Simulation summary

* Mn2KCl6 (C2/m): r2SCAN+U+rVV10 shifted to the HSE06 gap long-wavelength refractive index 2.46, electronic dielectric constant 6.07, n(589 nm) 1.92, long-wavelength refractive-index anisotropy 1.426, birefringence at 589 nm 0.598, E_onset (direct absorption, α = 1/μm) 0.70 eV
* CsRuP2O8 (R-3): r2SCAN shifted to the HSE06 gap long-wavelength refractive index 2.05, electronic dielectric constant 4.22, n(589 nm) 2.44, long-wavelength refractive-index anisotropy 0.056, birefringence at 589 nm 0.361, E_onset (direct absorption, α = 1/μm) 2.15 eV
* SnTbNaCl6 (P-31c): r2SCAN+rVV10 shifted to the HSE06 gap long-wavelength refractive index 1.89, electronic dielectric constant 3.57, n(589 nm) 1.95, long-wavelength refractive-index anisotropy 0.017, birefringence at 589 nm 0.016, Abbe number (νd) 20
* C32H22CuN8O4S4 (P1): r2SCAN+rVV10 shifted to the HSE06 gap long-wavelength refractive index 1.96, electronic dielectric constant 3.85, n(589 nm) 2.07, long-wavelength refractive-index anisotropy 0.425, birefringence at 589 nm 0.532, E_onset (direct absorption, α = 1/μm) 1.70 eV
* IrZrLi4O6 (C2): r2SCAN shifted to the HSE06 gap long-wavelength refractive index 2.17, electronic dielectric constant 4.70, n(589 nm) 2.21, long-wavelength refractive-index anisotropy 0.178, birefringence at 589 nm 0.250, E_onset (direct absorption, α = 1/μm) 1.64 eV
* NiHoSb (F-43m): r2SCAN shifted to the HSE06 gap (remark: 4f levels left out) long-wavelength refractive index 3.97, electronic dielectric constant 15.8, n(589 nm) 4.59, E_onset (direct absorption, α = 1/μm) 1.54 eV, calculated energy difference ΔE (absorption onset minus band gap) 1.11 eV, E_onset (direct absorption, α = 10/μm) 1.58 eV
* AlTe (R-3m): r2SCAN+rVV10 shifted to the HSE06 gap long-wavelength refractive index 2.73, electronic dielectric constant 7.47, n(589 nm) 3.03, long-wavelength refractive-index anisotropy 0.142, birefringence at 589 nm 0.111, E_onset (direct absorption, α = 1/μm) 2.63 eV
* AlScO3 (P2_1/m): r2SCAN shifted to the HSE06 gap long-wavelength refractive index 1.77, electronic dielectric constant 3.13, n(589 nm) 1.79, long-wavelength refractive-index anisotropy 0.069, birefringence at 589 nm 0.073, Abbe number (νd) 51
* Rb4PoS (R-3m): r2SCAN+rVV10 shifted to the HSE06 gap long-wavelength refractive index 1.90, electronic dielectric constant 3.60, n(589 nm) 2.05, long-wavelength refractive-index anisotropy 0.013, birefringence at 589 nm 0.001, E_onset (direct absorption, α = 1/μm) 2.34 eV
* Bi2PbPo2S2 (R-3m): r2SCAN+rVV10 shifted to the HSE06 gap long-wavelength refractive index 4.52, electronic dielectric constant 20.4, n(589 nm) 6.08, long-wavelength refractive-index anisotropy 0.235, birefringence at 589 nm 0.991, E_onset (direct absorption, α = 1/μm) 1.02 eV
* MnHgI3 (P-1): r2SCAN+U+rVV10 shifted to the HSE06 gap long-wavelength refractive index 2.25, electronic dielectric constant 5.06, n(589 nm) 2.46, long-wavelength refractive-index anisotropy 0.405, birefringence at 589 nm 0.661, Abbe number (νd) 5.2
* RuPSe (P2_1/c): r2SCAN shifted to the HSE06 gap long-wavelength refractive index 4.06, electronic dielectric constant 16.4, n(589 nm) 4.50, long-wavelength refractive-index anisotropy 0.099, birefringence at 589 nm 1.150, E_onset (direct absorption, α = 1/μm) 1.56 eV
* C21H17AsO (P2_1): r2SCAN+rVV10 shifted to the HSE06 gap long-wavelength refractive index 1.92, electronic dielectric constant 3.70, n(589 nm) 2.04, long-wavelength refractive-index anisotropy 0.409, birefringence at 589 nm 0.592, Abbe number (νd) 7.9
* Fe2BaOS2 (Pmmn): r2SCAN shifted to the HSE06 gap long-wavelength refractive index 2.36, electronic dielectric constant 5.55, n(589 nm) 2.64, long-wavelength refractive-index anisotropy 0.274, birefringence at 589 nm 0.595, E_onset (direct absorption, α = 1/μm) 2.51 eV
* KRaLaWO6 (F-43m): r2SCAN shifted to the HSE06 gap long-wavelength refractive index 2.05, electronic dielectric constant 4.19, n(589 nm) 2.10, Abbe number (νd) 25, E_onset (direct absorption, α = 1/μm) 4.34 eV, calculated energy difference ΔE (absorption onset minus band gap) 0.42 eV
* C3H6CdO6 (C2/c): r2SCAN+rVV10 shifted to the HSE06 gap long-wavelength refractive index 1.60, electronic dielectric constant 2.55, n(589 nm) 1.61, long-wavelength refractive-index anisotropy 0.146, birefringence at 589 nm 0.155, Abbe number (νd) 56
* BaAc2MnS5 (I4/mcm): r2SCAN+rVV10 shifted to the HSE06 gap long-wavelength refractive index 2.42, electronic dielectric constant 5.85, n(589 nm) 2.56, long-wavelength refractive-index anisotropy 0.020, birefringence at 589 nm 0.037, Abbe number (νd) 12
* Cs2Ga3As5O18 (C2/c): r2SCAN shifted to the HSE06 gap long-wavelength refractive index 1.69, electronic dielectric constant 2.86, n(589 nm) 1.71, long-wavelength refractive-index anisotropy 0.028, birefringence at 589 nm 0.029, Abbe number (νd) 49
* Sn2GeF6 (P-1): r2SCAN shifted to the HSE06 gap long-wavelength refractive index 1.78, electronic dielectric constant 3.17, n(589 nm) 1.83, long-wavelength refractive-index anisotropy 0.024, birefringence at 589 nm 0.030, Abbe number (νd) 21
* NpNaI4 (C2/m): r2SCAN+rVV10 shifted to the HSE06 gap long-wavelength refractive index 2.02, electronic dielectric constant 4.08, n(589 nm) 2.13, long-wavelength refractive-index anisotropy 0.109, birefringence at 589 nm 0.214, E_onset (direct absorption, α = 1/μm) 2.69 eV
* Li2OHI (Pnma): r2SCAN shifted to the HSE06 gap long-wavelength refractive index 1.68, electronic dielectric constant 2.81, n(589 nm) 1.71, long-wavelength refractive-index anisotropy 0.050, birefringence at 589 nm 0.053, Abbe number (νd) 31
* TaCs3Se4 (Pnma): r2SCAN+rVV10 shifted to the HSE06 gap long-wavelength refractive index 2.08, electronic dielectric constant 4.35, n(589 nm) 2.21, long-wavelength refractive-index anisotropy 0.014, birefringence at 589 nm 0.018, Abbe number (νd) 11
* CaO2Cl2 (C2/m): r2SCAN+rVV10 shifted to the HSE06 gap long-wavelength refractive index 1.55, electronic dielectric constant 2.39, n(589 nm) 1.56, long-wavelength refractive-index anisotropy 0.117, birefringence at 589 nm 0.122, Abbe number (νd) 56; vs observed: CaO2Cl2 (phase not stated): refractive index = 1.545 (at 589 nm, in the basal plane)
* C16H12N2OS (P-1): r2SCAN+rVV10 shifted to the HSE06 gap long-wavelength refractive index 1.86, electronic dielectric constant 3.44, n(589 nm) 1.92, long-wavelength refractive-index anisotropy 0.217, birefringence at 589 nm 0.252, Abbe number (νd) 16